At the DFT-HSE06 level, the (110) surface of IrPtGe4 [I41/amd] (8.4 Å film) shows a work function of 4.90 eV. At the DFT-HSE06 level, RhCoP(100) surface [P4/nmm] (slab thickness = 8.8 Å) shows a work function of 4.94 eV. At the DFT-r2SCAN level, Hf2Co6B(111) surface [Fm-3m] (slab thickness = 12.9 Å) shows a work function of 4.75 eV. At the HISS level, Sc3AgIn2(110) surface [P4/mmm] (slab thickness = 9.5 Å) shows a work function of 3.91 eV. At the DFT-PBEsol level, a (100)-oriented film of PdAu2Sn6 (thickness ≈ 10 Å, indices referred to the ordered cell, In substituted for the outermost Sn) shows a work function of 4.27 eV. According to DFT-PBEsol, a (100)-oriented film of CaPdAgSi2 (thickness ≈ 10 Å, Cu substituted for the outermost Ag) has a work function of 4.11 eV. At the DFT-HSE06 level, Fe2CoPt(100) surface [I-4m2] (slab thickness = 5.4 Å) shows a work function of 4.31 eV. At the DFT-r2SCAN level, Ta4AuSiC2(11-20) surface [P-6m2] (slab thickness = 7.9 Å) shows a work function of 4.16 eV.